{"formula": "cyclo[CCCH2CH2CH(O)CCHCH]* on Ir(100)", "xc": "rev-vdW-DF2", "nearest surface Ir distance from adsorbate O [Å]": 2.13, "nearest surface Ir distance from adsorbate C [Å]": 1.98, "d_O–C of the adsorbed species [Å]": 1.46, "r_max(C–C), adsorbate-internal bonds [Å]": 1.56}